DFT results

Task: estimate the effective-mass theory with HSE06 parameters and dopant level, in ionisation statistics result for InP with 1.2×10¹⁵ cm⁻³ Zn at +0.52% strain.
Answer: freeze-out temp. 71.9 K

Q: What does effective-mass theory with HSE06 parameters and dopant level, in ionisation statistics give for InP doped with cadmium to a concentration of 1×10¹⁴ cm⁻³ at a strain of +0.52%?
A: The freeze-out temp. is 58.3 K.

Q: What does effective-mass theory with HSE06 parameters and dopant level, in ionisation statistics give for +0.43% strained GaP with Mg doping of 1.2 × 10¹⁶ cm⁻³?
A: The freeze-out temp. is 114 K.

Task: estimate the effective-mass theory with HSE06 parameters and dopant level, in ionisation statistics result for Si with 2×10¹³ cm⁻³ Ga at +0.32% strain.
Answer: freeze-out temp. 56.0 K

Task: estimate the effective-mass theory with HSE06 parameters and dopant level, in ionisation statistics result for GaAs with 2×10¹³ cm⁻³ Ge at +0.48% strain.
Answer: freeze-out temp. 37.5 K

Task: estimate the effective-mass theory with HSE06 parameters and dopant level, in ionisation statistics result for Si doped with 7×10¹⁴ cm⁻³ Sb under −0.025% strain.
Answer: freeze-out temp. 57.9 K

Q: What does effective-mass theory with HSE06 parameters and dopant level, in ionisation statistics give for GaP with 1×10¹⁷ cm⁻³ Zn at +0.165% strain?
A: The freeze-out temp. is 180 K.

Q: What does effective-mass theory with HSE06 parameters and dopant level, in ionisation statistics give for InP doped with beryllium to a concentration of 2×10¹⁴ cm⁻³ at a strain of +0.6%?
A: The freeze-out temp. is 53.9 K.